1. IrGe (Pnma, #62): r2SCAN reflectivity R(λ = 589 nm) 43.97 %, optical extinction coefficient at a wavelength of 589 nm 2.180, refractive index n (λ = 193 nm) 2.419, optical extinction coefficient at a wavelength of 193 nm 2.539
2. Li2Se2AsPS2 (Pm), 3 + 3 superlattice: PBEsol (remark: doubtful) reflectivity R(λ = 589 nm) 45.70 %, refractive index n (λ = 589 nm) 2.908, optical extinction coefficient at a wavelength of 589 nm 2.479
3. Ti2CdC (R-3m, #166): LDA reflectivity R(λ = 589 nm) 48.16 %, refractive index n (λ = 589 nm) 2.799, optical extinction coefficient at a wavelength of 589 nm 2.676, refractive index n (λ = 193 nm) 1.043, optical extinction coefficient at a wavelength of 193 nm 2.147
4. Cu3Ni (I4/mmm, #139): r2SCAN reflectivity R(λ = 589 nm) 63.53 %, refractive index n (λ = 589 nm) 2.311, optical extinction coefficient at a wavelength of 589 nm 3.793, refractive index n (λ = 193 nm) 1.151, optical extinction coefficient at a wavelength of 193 nm 1.834